Simulation summary

compound	system	functional	remark	result
6-atom Pd cluster on α-SiO2(101) (cristobalite) with a surface F density of 4.9 nm⁻²	lowest form found, unreacted with the surface	rev-vdW-DF2	the same calculation in r2SCAN+rVV10 missed its lab check; an atom lies within the surface	cluster binding energy per atom vs. separated adatoms on the surface (positive = bound) 1.48 eV; reaction energy for cluster(N) → cluster(N−1) + isolated adatom, all adsorbed 2.13 eV
Pd6 cluster adsorbed on clean RuAl(110)	lowest form found, unreacted with the surface	PBEsol	the same calculation in r2SCAN+rVV10 missed its lab check	cluster binding energy per atom vs. separated adatoms on the surface (positive = bound) 0.24 eV; reaction energy for cluster(N) → cluster(N−1) + isolated adatom, all adsorbed 0.41 eV; energy per atom relative to the bulk metal -0.09 eV; cohesive energy per atom of the adsorbed cluster, including its bonding to the surface, vs. free atoms (positive = bound) 4.53 eV; binding energy relative to separate adsorbed clusters of 4 and 2 atoms (positive if bound) 0.72 eV; binding energy relative to separate adsorbed clusters of 3 and 3 atoms (positive if bound) 0.67 eV